Computed values

ZrHfSe2Te2 (space group P2/m)
functional: rev-vdW-DF2
density of states within about 0.2 eV of the Fermi level: 0.204 states/eV per atom

ZrHfS4 (space group C2/m), isolated sheet, thickness of 2 layers
functional: PBE+D3(BJ)
electron affinity: 5.31 eV

BaTe2S (space group P-421m)
functional: SevenNet-0 (machine-learned potential)
volume: 34.7 Å³ per atom

(10-10)-oriented TaN surface (space group P63/mmc), 10.0 Å thick layer
functional: GGA-PBEsol
work function: 4.39 eV
experiment: TaN (phase not stated): work function 4.3 eV (film, approximate, gate metal)

(001)-oriented CuP2 surface (space group P21/c), 13.7 Å thick layer
functional: GGA-PBE
ionization potential: 5.34 eV

Y2PCl3 (space group P4/mmm), V_Cl^0 defect (4-fold site), 24-atom supercell, elemental reference states
functional: GGA-PBEsol
formation energy: 4.82 eV

BiSb3Se6, Bi_Sb^0 defect (site 1 of 3) in a sheet, 20-atom supercell, elemental reference states
functional: LDA
formation energy: -0.23 eV

Al6AsPN4 (space group Cm)
functional: BLYP
theoretical band gap: 2.35 eV

ZrSeTe (space group P3m1), isolated sheet, thickness of 3 layers
functional: BLYP
density of states within about 0.2 eV of the Fermi level: 0.240 states/eV per atom

(110)-oriented HfTiCN surface (space group P4/mmm), 8.9 Å thick layer
functional: GGA-PBE
density of states within about 0.2 eV of the Fermi level: 0.243 states/eV per atom

Al2SbAs (space group P-4m2)
functional: MACE-MPA-0 (machine-learned potential)
elastic Debye temperature: 299.0 K

(10-10)-oriented hexagonal FeGe surface (space group P6/mmm), 5.7 Å thick layer
functional: SevenNet-0 (machine-learned potential)
surface energy: 1.49 J/m²